First-principles data

1. hydroxylated monoclinic ZrO2(-111), with 4.5 bridging OH per nm², surface Zr atom (bonded to 6 O and H; 1.3 Å below the adsorbate-free surface's top heavy atom) beside reacted B2H6 (rearranged), coverage 0.75 per nm²: PBEsol ΔSCF on r2SCAN+rVV10 geometries (remark: its lab check passed, but had no case like this; its calibration, in a metal, may not carry over; other products may be lower; less sure for a transition metal in a compound) Zr 3d5/2 core ionization energy (relative to the vacuum level of the surface with no adsorbate, calibrated using one experimental peak) 186.16 eV